When MnV2(PO4)3 (C2/c) is calculated with r2SCAN+U, the EFG tensor eigenvalue V_zz for Mn is -3.78 ×10²¹ V/m², the Mn quadrupolar asymmetry parameter η_Q is 0.07, the absolute value of the nuclear quadrupole coupling constant of manganese is 30.1 MHz, the highest pure quadrupole resonance frequency of manganese is 9.03 MHz, the EFG tensor eigenvalue V_zz for V is -7.83 ×10²¹ V/m² and the V quadrupolar asymmetry parameter η_Q is 0.26.

We ran r2SCAN+rVV10 on NbSbTe4 (Cmc21) and found that its EFG tensor eigenvalue V_zz for Nb is -1.60 ×10²¹ V/m², its Nb quadrupolar asymmetry parameter η_Q is 0.25, its absolute value of the nuclear quadrupole coupling constant of niobium is 12.4 MHz, its highest pure quadrupole resonance frequency of niobium is 2.06 MHz, its EFG tensor eigenvalue V_zz for Sb is 11.4 ×10²¹ V/m² and its Sb quadrupolar asymmetry parameter η_Q is 0.85.

When monoclinic SrTe3O8 (C2/c, #15) is calculated with r2SCAN meta-GGA, the EFG tensor eigenvalue V_zz for Sr is 5.23 ×10²¹ V/m², the Sr quadrupolar asymmetry parameter η_Q is 0.41, the absolute value of the nuclear quadrupole coupling constant of strontium is 38.5 MHz and the highest pure quadrupole resonance frequency of strontium is 6.34 MHz.

When orthorhombic Sc4NiGe3 (Pmm2, #25) is calculated with r2SCAN meta-GGA, the EFG tensor eigenvalue V_zz for Ni is 2.55 ×10²¹ V/m², the Ni quadrupolar asymmetry parameter η_Q is 0.17, the absolute value of the nuclear quadrupole coupling constant of nickel is 9.97 MHz and the highest pure quadrupole resonance frequency of nickel is 5.01 MHz.

When tetragonal Rh2MoO6 (P42/mnm, #136) is calculated with r2SCAN meta-GGA, the EFG tensor eigenvalue V_zz for Rh is 3.01 ×10²¹ V/m², the Rh quadrupolar asymmetry parameter η_Q is 0.85, the EFG tensor eigenvalue V_zz for Mo is 1.77 ×10²¹ V/m², the Mo quadrupolar asymmetry parameter η_Q is 0.67, the absolute value of the nuclear quadrupole coupling constant of molybdenum is 0.943 MHz and the highest pure quadrupole resonance frequency of molybdenum is 0.264 MHz.

We ran r2SCAN+rVV10 on orthorhombic Sr2ZnBiSb (Cmc21, #36) and found that its EFG tensor eigenvalue V_zz for Zn is 1.59 ×10²¹ V/m², its Zn quadrupolar asymmetry parameter η_Q is 0.77, its absolute value of the nuclear quadrupole coupling constant of zinc is 4.69 MHz, its highest pure quadrupole resonance frequency of zinc is 1.29 MHz, its EFG tensor eigenvalue V_zz for Bi is -38.9 ×10²¹ V/m² and its Bi quadrupolar asymmetry parameter η_Q is 0.57.

We ran r2SCAN+rVV10 on tetragonal AcCuCl4 (I41/a, #88) and found that its EFG tensor eigenvalue V_zz for Cl is -6.74 ×10²¹ V/m², its Cl quadrupolar asymmetry parameter η_Q is 0.89, its absolute value of the nuclear quadrupole coupling constant of chlorine is 13.3 MHz and its highest pure quadrupole resonance frequency of chlorine is 7.49 MHz.

We ran r2SCAN meta-GGA on hexagonal Sc8CoZn3 (P63mc, #186) and found that its EFG tensor eigenvalue V_zz for Co is 3.32 ×10²¹ V/m², its Co quadrupolar asymmetry parameter η_Q is 0.00, its absolute value of the nuclear quadrupole coupling constant of cobalt is 33.7 MHz, its highest pure quadrupole resonance frequency of cobalt is 7.23 MHz, its EFG tensor eigenvalue V_zz for Zn is 2.12 ×10²¹ V/m² and its Zn quadrupolar asymmetry parameter η_Q is 0.25.

We ran r2SCAN meta-GGA on orthorhombic La2Pd2Pt (Immm, #71) and found that its EFG tensor eigenvalue V_zz for La is 6.25 ×10²¹ V/m², its La quadrupolar asymmetry parameter η_Q is 0.50, its absolute value of the nuclear quadrupole coupling constant of lanthanum is 31.1 MHz, its highest pure quadrupole resonance frequency of lanthanum is 6.50 MHz, its EFG tensor eigenvalue V_zz for Pd is 18.4 ×10²¹ V/m² and its Pd quadrupolar asymmetry parameter η_Q is 0.14.

When α-cadmium uranate is calculated with r2SCAN meta-GGA, the EFG tensor eigenvalue V_zz for Cd is -1.17 ×10²¹ V/m², the Cd quadrupolar asymmetry parameter η_Q is 0.00, the EFG tensor eigenvalue V_zz for U is 23.7 ×10²¹ V/m² and the U quadrupolar asymmetry parameter η_Q is 0.00.

We ran r2SCAN meta-GGA on hexagonal Ti3C2P (P63/mmc, #194) and found that its EFG tensor eigenvalue V_zz for C is 0.34 ×10²¹ V/m², its C quadrupolar asymmetry parameter η_Q is 0.00, its EFG tensor eigenvalue V_zz for P is -3.41 ×10²¹ V/m² and its P quadrupolar asymmetry parameter η_Q is 0.00.

We ran r2SCAN meta-GGA on monoclinic Gd(OH)S (P21/m, #11) and found that its EFG tensor eigenvalue V_zz for S is -0.96 ×10²¹ V/m², its S quadrupolar asymmetry parameter η_Q is 0.83, its absolute value of the nuclear quadrupole coupling constant of sulfur is 1.61 MHz and its highest pure quadrupole resonance frequency of sulfur is 0.895 MHz.

We ran r2SCAN+rVV10 on orthorhombic LiAuThTe3 (Cmcm, #63) and found that its EFG tensor eigenvalue V_zz for Li is 0.095 ×10²¹ V/m², its Li quadrupolar asymmetry parameter η_Q is 0.23, its absolute value of the nuclear quadrupole coupling constant of lithium is 0.092 MHz, its highest pure quadrupole resonance frequency of lithium is 0.046 MHz, its EFG tensor eigenvalue V_zz for Th is 6.83 ×10²¹ V/m² and its Th quadrupolar asymmetry parameter η_Q is 0.74.

When tetragonal Ca2Bi (I4/mmm, #139) is calculated with r2SCAN+rVV10, the EFG tensor eigenvalue V_zz for Bi is -8.42 ×10²¹ V/m², the Bi quadrupolar asymmetry parameter η_Q is 0.00, the absolute value of the nuclear quadrupole coupling constant of bismuth is 85.9 MHz and the highest pure quadrupole resonance frequency of bismuth is 14.3 MHz.

When tetragonal La2Ta2O5Se2 (I4/mmm, #139) is calculated with r2SCAN meta-GGA, the EFG tensor eigenvalue V_zz for La is 7.59 ×10²¹ V/m², the La quadrupolar asymmetry parameter η_Q is 0.00, the absolute value of the nuclear quadrupole coupling constant of lanthanum is 37.8 MHz, the highest pure quadrupole resonance frequency of lanthanum is 8.10 MHz, the EFG tensor eigenvalue V_zz for Ta is 9.42 ×10²¹ V/m² and the Ta quadrupolar asymmetry parameter η_Q is 0.00.

When tetragonal LiLaOS (P4/nmm, #129) is calculated with r2SCAN meta-GGA, the EFG tensor eigenvalue V_zz for Li is 0.008 ×10²¹ V/m², the Li quadrupolar asymmetry parameter η_Q is 0.00, the absolute value of the nuclear quadrupole coupling constant of lithium is 0.0075 MHz, the highest pure quadrupole resonance frequency of lithium is 0.0038 MHz, the EFG tensor eigenvalue V_zz for La is 8.88 ×10²¹ V/m² and the La quadrupolar asymmetry parameter η_Q is 0.00.

When rhombohedral PdTi3Se6 (R-3, #148) is calculated with r2SCAN meta-GGA, the EFG tensor eigenvalue V_zz for Se is 10.2 ×10²¹ V/m² and the Se quadrupolar asymmetry parameter η_Q is 0.12.

We ran r2SCAN meta-GGA on orthorhombic ScTi2N (Cmmm, #65) and found that its EFG tensor eigenvalue V_zz for Sc is -1.77 ×10²¹ V/m², its Sc quadrupolar asymmetry parameter η_Q is 0.09, its absolute value of the nuclear quadrupole coupling constant of scandium is 9.39 MHz, its highest pure quadrupole resonance frequency of scandium is 2.01 MHz, its EFG tensor eigenvalue V_zz for Ti is 6.93 ×10²¹ V/m² and its Ti quadrupolar asymmetry parameter η_Q is 0.30.

We ran r2SCAN+U+rVV10 on triclinic RbCu2MnCl8 (P-1, #2) and found that its EFG tensor eigenvalue V_zz for Rb is 3.33 ×10²¹ V/m², its Rb quadrupolar asymmetry parameter η_Q is 0.44, its absolute value of the nuclear quadrupole coupling constant of rubidium is 10.8 MHz, its highest pure quadrupole resonance frequency of rubidium is 5.54 MHz, its EFG tensor eigenvalue V_zz for Cu is -18.3 ×10²¹ V/m² and its Cu quadrupolar asymmetry parameter η_Q is 0.83.

When triclinic CaMgP2O7 (calcium magnesium pyrophosphate) (P-1, #2) is calculated with r2SCAN meta-GGA, the EFG tensor eigenvalue V_zz for Ca is 3.56 ×10²¹ V/m², the Ca quadrupolar asymmetry parameter η_Q is 0.22, the absolute value of the nuclear quadrupole coupling constant of calcium is 3.51 MHz, the highest pure quadrupole resonance frequency of calcium is 0.748 MHz, the EFG tensor eigenvalue V_zz for Mg is -0.48 ×10²¹ V/m² and the Mg quadrupolar asymmetry parameter η_Q is 0.49.

When monoclinic CaFe(SO4)2 (C2/m, #12) is calculated with r2SCAN+U, the EFG tensor eigenvalue V_zz for Ca is -3.62 ×10²¹ V/m², the Ca quadrupolar asymmetry parameter η_Q is 0.04, the absolute value of the nuclear quadrupole coupling constant of calcium is 3.57 MHz, the highest pure quadrupole resonance frequency of calcium is 0.765 MHz, the EFG tensor eigenvalue V_zz for Fe is 20.7 ×10²¹ V/m² and the Fe quadrupolar asymmetry parameter η_Q is 0.45.

We ran r2SCAN meta-GGA on tetragonal Ta4VGe3 (I4/mcm, #140) and found that its EFG tensor eigenvalue V_zz for Ta is 6.54 ×10²¹ V/m², its Ta quadrupolar asymmetry parameter η_Q is 0.57, its absolute value of the nuclear quadrupole coupling constant of tantalum is 501 MHz, its highest pure quadrupole resonance frequency of tantalum is 104 MHz, its EFG tensor eigenvalue V_zz for V is -5.05 ×10²¹ V/m² and its V quadrupolar asymmetry parameter η_Q is 0.00.

When tetragonal MgTaVO6 (P42nm, #102) is calculated with r2SCAN meta-GGA, the EFG tensor eigenvalue V_zz for Mg is 0.34 ×10²¹ V/m², the Mg quadrupolar asymmetry parameter η_Q is 0.35, the absolute value of the nuclear quadrupole coupling constant of magnesium is 1.64 MHz, the highest pure quadrupole resonance frequency of magnesium is 0.480 MHz, the EFG tensor eigenvalue V_zz for Ta is 5.50 ×10²¹ V/m² and the Ta quadrupolar asymmetry parameter η_Q is 0.52.

We ran r2SCAN meta-GGA on monoclinic BaCrSeO6 (C2, #5) and found that its EFG tensor eigenvalue V_zz for Ba is -15.9 ×10²¹ V/m², its Ba quadrupolar asymmetry parameter η_Q is 0.13, its absolute value of the nuclear quadrupole coupling constant of barium is 91.0 MHz, its highest pure quadrupole resonance frequency of barium is 45.6 MHz, its EFG tensor eigenvalue V_zz for Cr is -6.92 ×10²¹ V/m² and its Cr quadrupolar asymmetry parameter η_Q is 0.07.